First-principles data

Ti4N3 (space group I4/mmm), (100) surface, 4.2 Å slab; GGA-PBEsol; work function 3.02 eV